Computed values

At the rev-vdW-DF2 level, Pt* on Si-terminated PtSi(011) (b < a < c) pre-covered with 5.1 Cl nm⁻² (surface cell area 1.58 nm²) (remark: the surface itself rearranges) shows a shortest adsorbate-to-substrate Pt–Si bond distance of 2.29 Å and a shortest Pt(adsorbate)–Pt(surface) bond length of 2.79 Å.